Computed values

Zn₃Cd₂O₅ (R3m, No. 160), +3% biaxial strain in the (10-10) plane, other dimensions held by GGA-PBE -> ΔE vs. the undeformed cell 18.42 meV per atom, average in-plane stress (tensile positive) 6.747 GPa
VTaK₂O₆ (Amm2, No. 38), -2.25% biaxial strain in the (001) plane, other dimensions held by PET-OMAD-S (machine-learned potential) -> ΔE vs. the undeformed cell 14.54 meV per atom, average in-plane stress (tensile positive) -8.987 GPa
rhodochrosite (manganese(II) carbonate) (R3̄c, No. 167), +1% uniaxial strain along [11-20], other dimensions held by PET-OMat-S (machine-learned potential) -> ΔE vs. the undeformed cell 0.672 meV per atom, uniaxial stress (tension positive) 1.969 GPa
Co₈Nb₃Ti (P4̄m2, No. 115), -1.5% biaxial strain in the (001) plane by MACE-MPA-0 (machine-learned potential) -> ΔE vs. the undeformed cell 4.753 meV per atom, average in-plane stress (tensile positive) -4.076 GPa
copper gallium disulfide (CuGaS₂) (P4/mmm, No. 123), +2% uniaxial strain along [001] by CHGNet 0.3.0 (machine-learned potential) -> ΔE vs. the undeformed cell 3.010 meV per atom, uniaxial stress (tension positive) 2.581 GPa
h-boron nitride (P6₃/mmc, No. 194), +2% biaxial strain in the (0001) plane, other dimensions held by rev-vdW-DF2 -> ΔE vs. the undeformed cell 22.59 meV per atom, average in-plane stress (tensile positive) 19.66 GPa
scheelite-type silver pertechnetate, +2% uniaxial strain along [001] by GGA-PBE -> ΔE vs. the undeformed cell 0.139 meV per atom, uniaxial stress (tension positive) 0.153 GPa
indium(II) telluride (InTe) (C2/m, No. 12), -1.5% biaxial strain in the (001) plane by PBE+D3 (remark: doubtful: it relaxed to a cell whose proportions differ from the given one's by over 8%) -> ΔE vs. the undeformed cell 2.133 meV per atom, average in-plane stress (tensile positive) -0.697 GPa
Hf4ZrC5 (R-3m), -2% biaxial strain in the (0001) plane by PET-OMat-S (machine-learned potential) -> ΔE vs. the undeformed cell 15.83 meV per atom, average in-plane stress (tensile positive) -10.46 GPa
Pt₂Fe₂HfMg (Imm2, No. 44), +2% biaxial strain in the (001) plane by MACE-MPA-0 (machine-learned potential) -> ΔE vs. the undeformed cell 9.092 meV per atom, average in-plane stress (tensile positive) 4.461 GPa
PbAu₂PSb (Amm2, No. 38), +2.4% uniaxial strain along [010] by PET-OMAD-S (machine-learned potential) -> ΔE vs. the undeformed cell 2.612 meV per atom, uniaxial stress (tension positive) 1.336 GPa
In4GaSb5 (R3m), -1% uniaxial strain along [11-20] by PET-OMAD-S (machine-learned potential) -> ΔE vs. the undeformed cell 0.562 meV per atom, uniaxial stress (tension positive) -0.558 GPa
AlGaSb₂ (Cm, No. 8), +2.4% biaxial strain in the (001) plane, other dimensions held by PET-MAD-S 1.6 (machine-learned potential) -> ΔE vs. the undeformed cell 11.85 meV per atom, average in-plane stress (tensile positive) 2.597 GPa
δ3-molybdenum mononitride, +0.75% biaxial strain in the (0001) plane by PET-OMat-S (machine-learned potential) -> ΔE vs. the undeformed cell 1.782 meV per atom, average in-plane stress (tensile positive) 3.785 GPa
Ge₂PBr, 2D form, -1% biaxial strain in its plane by MACE-MPA-0 (machine-learned potential) -> ΔE vs. the undeformed cell 1.059 meV per atom, average in-plane stress (tensile positive) -0.813 N/m
Ba₂NF (P3̄m1, No. 164), +4.5% biaxial strain in the (0001) plane by CHGNet 0.3.0 (machine-learned potential) -> ΔE vs. the undeformed cell 19.13 meV per atom, average in-plane stress (tensile positive) 2.763 GPa
In2GaAl2P5 (R3m), +2.4% uniaxial strain along [1-100] by SevenNet-l3i5 (machine-learned potential) -> ΔE vs. the undeformed cell 3.907 meV per atom, uniaxial stress (tension positive) 2.324 GPa
LuLaF₆ (P2/m, No. 10), +2.4% uniaxial strain along [010], other dimensions held by SevenNet-l3i5 (machine-learned potential) -> ΔE vs. the undeformed cell 3.561 meV per atom, uniaxial stress (tension positive) 2.893 GPa
MoW₃O₁₂ (Cmmm, No. 65), +6.75% shear strain between [001] and [100] by PET-OMat-S (machine-learned potential) -> ΔE vs. the undeformed cell 14.24 meV per atom, shear stress 4.647 GPa
KNbH3 (Pm-3m), -2% biaxial strain in the (111) plane by GGA-PBE -> ΔE vs. the undeformed cell 4.653 meV per atom, average in-plane stress (tensile positive) -2.872 GPa
AlSc₃N₄ (Pm, No. 6), -1% biaxial strain in the (010) plane by GGA-PBE -> ΔE vs. the undeformed cell 1.578 meV per atom, average in-plane stress (tensile positive) -1.880 GPa
SnCsI₂Br (P4/mmm, No. 123), +2.4% biaxial strain in the (001) plane by MACE-MPA-0+D3(BJ) (machine-learned potential) -> ΔE vs. the undeformed cell 6.872 meV per atom, average in-plane stress (tensile positive) 0.981 GPa
Ga₄Na₉ (Cmcm, No. 63), -4.5% biaxial strain in the (001) plane, other dimensions held by PET-OMat-S (machine-learned potential) -> ΔE vs. the undeformed cell 15.63 meV per atom, average in-plane stress (tensile positive) -2.246 GPa
PtZrS₂Se₂, 2D form, +0.75% biaxial strain in its plane by GFN1-xTB (tight binding) (remark: doubtful: this method may have relaxed the cell to another structure than the given one) -> ΔE vs. the undeformed cell 0.662 meV per atom, average in-plane stress (tensile positive) 0.377 N/m